First-principles data

According to PBEsol on r²SCAN+rVV10 geometries, a freestanding AlN thin film with (0001) orientation and 7 cation layers derived from the wurtzite structure (P63mc) (2 × 2, OH⁻ and H⁺ adsorbed on the positive and negative faces respectively, 3 of each per cell, 1 Ga for Al per 33 Å² cell in the outermost cation layer on the negative side) (remark: the same calculation in r2SCAN+rVV10 missed its lab check) has a ΔE$_{seg}$(Ga) relative to the middle of the film, < 0 if favorable of -0.089 eV per Ga.